First-principles data

Task: estimate the HSE12s result for a neutral Sn-site vacancy (VSn) (next to 5 Sb and 1 Te) in Sn4Sb3Te [Cmmm, No. 65] (supercell of 32 atoms).
Answer: electronic DOS in a window of about ±0.4 eV centered on the Fermi energy 0.428 states/eV per atom

Q: What does r²SCAN give for a (110)-oriented surface of IrCo2Ni2Al5 [P4mm, No. 99] (8.2 Å thick film)?
A: The electronic DOS in a window of about ±0.2 eV centered on the Fermi energy is 0.407 states/eV per atom, the spin polarization ratio near the Fermi energy is 14.82 % and the largest local spin magnetic moment μ_spin is 1.162 μB.

Q: What does HSE06 give for a (101)-oriented surface of PtTe [P42/mmc, No. 131] (13.6 Å thick film)?
A: The E_vac − E_VBM is 5.19 eV.

Task: estimate the PET-OMat-S (machine-learned potential) result for LiTbSe2 [R-3m, No. 166].
Answer: formation energy -1.70 eV per atom

Q: What does SevenNet-0 (machine-learned potential) give for a neutral N-site vacancy (VN) (site 2 of 8) in Sc3InAl4N8 [Pm, No. 6] (48-atom supercell, referenced to the pure elements)?
A: The defect formation energy is 4.05 eV.

Q: What does BEEF-vdW give for a (10-10)-oriented surface of Zr3IrGa5 [P-62m, No. 189] (5.7 Å thick film)?
A: The electronic DOS in a window of about ±0.2 eV centered on the Fermi energy is 0.645 states/eV per atom.

Q: What does PBEsol+DMFT give for a (010)-oriented surface of MgPtPd4 [Cmmm, No. 65] (5.8 Å thick film)?
A: The largest screened d-shell local moment in the paramagnetic phase is 0.080 μB, the maximum instantaneous local moment of a d shell is 0.652 μB and the quasiparticle mass renormalization is 1.089.

Q: What does r2SCAN+D3(BJ) give for a Sn atom occupying an In lattice site (SnIn) (next to 6 Ag and 2 In) in Sr3Ag8In3 [C2/m, No. 12] (1 of 6 replaced)?
A: The electronic DOS in a window of about ±0.4 eV centered on the Fermi energy is 0.432 states/eV per atom.

Q: What does HSE06 give for Al5BN3As3 [P3m1, No. 156]?
A: The electronic DOS in a window of about ±0.4 eV centered on the Fermi energy is 0.058 states/eV per atom.

Q: What does r²SCAN give for a (110)-oriented surface of In3NP2 [Cmc21, No. 36] (7.7 Å thick film)?
A: The surface formation energy is 0.64 J/m^2.

Task: estimate the r2SCAN+rVV10 result for Ag2CuAl2 [R3m, No. 160].
Answer: electronic DOS in a window of about ±0.4 eV centered on the Fermi energy 0.277 states/eV per atom

Task: estimate the WC result for PtCuAl2 [Fm-3m, No. 225].
Answer: electronic DOS in a window of about ±0.4 eV centered on the Fermi energy 0.215 states/eV per atom

Task: estimate the r2SCAN+D3(BJ) result for TaWS3Se [Pm, No. 6].
Answer: cell parameter a 5.696 Å, lattice parameter b 3.281 Å and c 12.40 Å

Q: What does HSE06 give for the (101) surface of CaZn4Al2 [I4/mmm] (12.3 Å film)?
A: The workfunction is 4.36 eV.

Q: What does PBEsol give for As substituting for Te (next to 6 Sn) in Sn4Ge2S3Te3 [Pm] (1 in 6)?
A: The energy of substitution is 0.31 eV.

Q: What does HSE06 give for a Cl atom occupying a Br lattice site (ClBr) in Fr2ScTlBr6 [Fm-3m, No. 225] (1 of 24 replaced)?
A: The calculated max. energy gap near E_F is 4.213 eV and the calculated energy gap between occupied and unoccupied states is 4.213 eV.